Calculated properties

HgC4N2H4Br2 [C2/m] | PBEsol | calculated bandgap energy 2.0 eV
spinel ZnGa2O4 | BLYP | calculated bandgap energy 2.7 eV
Y3NiLi2Al3 [P-62m] | PBEsol+DMFT | calculated bandgap energy 0.0 eV
Y2CuO4 [Cmce], (110) surface, 9.8 Å film | HISS | calculated bandgap energy 1.0 eV
YPdAuAg [I-4m2], (100) surface, 6.2 Å film | HSE06 | calculated bandgap energy 0.0 eV
Ta4VMo [I4/mmm] | PBEsol+DMFT | calculated bandgap energy 0.0 eV
CsSrBr3 [R-3] | r²SCAN | calculated bandgap energy 5.2 eV
PdHg [P2_13], (0 0 1) surface plane, 7.8 Å film | r2SCAN+D3(BJ)-ATM+SOC | calculated bandgap energy 0.0 eV
FrAsH [C2/m], (0 1 0) surface plane, 5.7 Å film | HSEsol | calculated bandgap energy 1.2 eV
ZrNiCuSi2 [I-4m2], (1 0 0) surface plane, 7.4 Å film | HSE06 | calculated bandgap energy 0.0 eV
Mg4IrRh3 [R-3m] | HSE06 | calculated bandgap energy 0.0 eV
InNiSb [F-43m] | PBEsol+DMFT | calculated bandgap energy 0.0 eV